Computed values

formula & system & functional & remark & shortest bond length Ti-O [Å] & longest bond length Ti-O [Å] & bond length Ti-I (to the adsorbate) [Å] \\
\hline
hydroxylated anatase TiO2 (001) facet with 4.7 singly coordinated OH groups per nm² & surface Ti atom (bonded to 5 O, and to I of the adsorbate; 1.5 Å below the adsorbate-free surface's top heavy atom) beside reacted SiH2I2 (split into H2ISi (on O) and I (on Ti)), surface coverage 0.78 nm⁻² & r2SCAN+rVV10 & the real surface's full reconstruction is left out; other products may be lower & 1.88 & 2.14 & 2.70 \\